Task: estimate the r2SCAN result for CdAlBiTe in R3m.
Answer: elastic shear modulus 20 GPa and modulus of elasticity 51 GPa

Task: estimate the r2SCAN result for trigonal La₂Ga₆Al in P-3m1, no. 164.
Answer: elastic shear modulus 47 GPa and modulus of elasticity 117 GPa

Q: What does r2SCAN+rVV10 give for orthorhombic CaBi₂ in Cmcm, no. 63?
A: The elastic shear modulus is 21 GPa and the modulus of elasticity is 55 GPa.

Task: estimate the r2SCAN+D4 result for orthorhombic Bi₄Se₃S₃ in Pmc2₁, no. 26.
Answer: elastic shear modulus 15 GPa and modulus of elasticity 39 GPa

Task: estimate the r2SCAN result for hexagonal Hf₅Si₃ in P6₃/mcm, no. 193.
Answer: elastic shear modulus 96 GPa and modulus of elasticity 236 GPa

Q: What does r2SCAN give for orthorhombic La₂AuZnGe₂ in Pmm2, no. 25?
A: The elastic shear modulus is 50 GPa and the modulus of elasticity is 124 GPa.

Task: estimate the r2SCAN+rVV10 result for cubic Na₆ZnBr₈ in Fm-3m, no. 225.
Answer: elastic shear modulus 13 GPa and modulus of elasticity 33 GPa

Q: What does r2SCAN give for hexagonal YMgGa in P-62m, no. 189?
A: The elastic shear modulus is 54 GPa and the modulus of elasticity is 126 GPa.

Task: estimate the r2SCAN result for TiNiCu in I4mm.
Answer: elastic shear modulus 67 GPa and modulus of elasticity 178 GPa

Q: What does r2SCAN give for Ca2Ga2Se2S3 in Pbca?
A: The elastic shear modulus is 16 GPa and the modulus of elasticity is 42 GPa.

Task: estimate the r2SCAN result for tetragonal CaLa₅Te₈ in I-4, no. 82.
Answer: elastic shear modulus 24 GPa and modulus of elasticity 61 GPa

Q: What does r2SCAN give for rhombohedral Na₂Cd₃Cl₈ in R-3m, no. 166?
A: The elastic shear modulus is 9 GPa and the modulus of elasticity is 23 GPa.